First-principles data

Task: estimate the HSE06 hybrid DFT result for MoPdGeSi (Pmn2$_{1}$).
Answer: computed band gap 0.00 eV